DFT results

formula & symmetry & case & functional & calculated direct band gap [eV] \\
\hline
Cd4 Mg1 S4 Se1 & R3m, rhombohedral & - & HSE06 & 1.843 \\
Br6 Ge1 K2 Pb1 & R3, rhombohedral & at p = 1.5 GPa & HSE06 & 2.344 \\
Al2 As2 B1 P1 & P3m1, trigonal & at p = 6 GPa & HSE06 & 1.297 \\
Br2 H1 K1 & C2/c, monoclinic & - & PBEsol & 4.661 \\
Al3 P1 Sb2 & Imm2, orthorhombic & - & WC & 0.807 \\
Mg3 O4 Zn1 & Pm-3m, cubic & uniaxial strain ∥ [111]: -1.5% & r2SCANh & 5.190 \\
Ag2AsGaO4 & P-3m1 & on the lattice of Ag2InGaO4 & HSE06 & 2.503 \\
HgBe3Se4 & P-43m & - & PBEsol & 1.683 \\